Simulation summary

[LDA] a parallel bilayer of MgCl2 on ZrS2 sliding from AbC AbC to AbC BcA stacking, sites lettered from the bottom, anions in capitals, strained to a common lattice (remark: not checked against measurements; the LDA lacks long-range dispersion): interlayer binding energy (AbC AbC stacking) = 8.55 meV/Å^2
[r2SCAN+rVV10] HfSSe (Se-Hf-S from the bottom) on SnS₂ bilayer as its top layer slides from the AbC AcB into the AbC BaC stacking, atomic planes listed from the bottom, A/B/C for anions, layers strained to share one in-plane unit cell (remark: not checked against measurements): areal interlayer binding energy of the AbC BaC stacked bilayer = 16.36 meV/Å^2, ΔE_slide out of the AbC BaC stacking configuration = 18.05 meV per unit cell, energy barrier per unit area for interlayer sliding away from AbC BaC stacking = 1.546 meV/Å^2, ΔE_slide out of the AbC AcB stacking configuration = 10.51 meV per unit cell, max. interlayer shear stress τ_max leaving AbC BaC stacking order = 349 MPa
[optB86b-vdW] 5-layer stack of BN in Ab Bc Cb Ac Ca stacking, sites labeled bottom to top, uppercase for anions and lowercase for cations (remark: not checked against measurements; this method probably binds layers somewhat too strongly): interlayer binding energy Eb per interface = 25.43 meV/Å^2
[optB86b-vdW] an antiparallel bilayer of CdI2-type ZnBr2 on HfSe2 sliding from AbC AcB to AbC BaC stacking, sites lettered from the bottom, anions in capitals, strained to a common lattice (remark: not checked against measurements; sensitive to the choice of valence shells): areal interlayer binding energy of the AbC AcB stacked bilayer = 19.05 meV/Å^2, ΔE_slide out of the AbC AcB stacking configuration = 17.20 meV per unit cell, energy barrier per unit area for interlayer sliding away from AbC AcB stacking = 1.427 meV/Å^2, ΔE_slide out of the AbC BaC stacking configuration = 8.12 meV per unit cell, max. interlayer shear stress τ_max leaving AbC AcB stacking order = 304 MPa
[rev-vdW-DF2] a 6-layer stack of WS2 in AbA BcB CaC BcB CaC BcB stacking, sites lettered from the bottom, anions in capitals (remark: not checked against measurements; this method probably binds layers somewhat too strongly): interlayer binding energy Eb per interface = 22.58 meV/Å^2
[rev-vdW-DF2] 0°-aligned MoS₂ bilayer undergoing interlayer slip from AbA-BcB to AbA-CaC stacking, biaxial strain of +1%, stacking sequence read from the bottom up, capital letters denote anions (remark: not checked against measurements; this method probably binds layers somewhat too strongly): interlayer adhesion energy = 22.36 meV/Å^2, sliding barrier ΔE = 16.88 meV per unit cell, sliding energy barrier per unit area = 1.910 meV/Å^2
[rev-vdW-DF2] antiparallel bilayer of ZnCl₂ in the CdI₂ structure undergoing interlayer sliding from AbC AcB to AbC BaC stacking, sites labeled bottom to top, uppercase for anions and lowercase for cations (remark: not checked against measurements; this method probably binds layers somewhat too strongly): interlayer adhesion energy = 13.09 meV/Å^2, sliding barrier ΔE = 9.53 meV per unit cell, sliding energy barrier per unit area = 0.874 meV/Å^2
[LDA] bilayer of ZrSSe (S-Zr-Se from the bottom) on GaSe sliding from AbbA BcA to AbbA CaB stacking, atomic planes listed from the bottom, A/B/C for anions, layers strained to share one in-plane unit cell (remark: not checked against measurements; the LDA lacks long-range dispersion): interlayer binding energy (in AbbA BcA stacking) = 10.84 meV/Å²